Computed values

| Formula | Symmetry | System | Method | Result |
|---|---|---|---|---|
| Mn₂CrSe₃(100) surface | Immm | t_film = 7.4 Å | PBEsol | average nearest-neighbor distance 2.532 Å; film thickness t from the outermost nuclear positions 5.757 Å; minimum distance between any two atoms 2.520 Å |
| NiCoFe(112̄0) surface | P3m1 | t_film = 3.7 Å | PBEsol | surface energy 2.67 J m-2 |